* Cu2InGaO4 (P-6m2, no. 187), uniaxial [0001] strain of -0.75%: PBE energy relative to the unstrained cell 0.667 meV/atom, uniaxial stress, positive in tension -2.217 GPa